LDA run on SbGaSe2Te (R3m), sheet, 2 layers (remark: doubtful: it includes the strain energy of another functional's geometry) finished: cleavage energy Ecl = 0.33 J/m²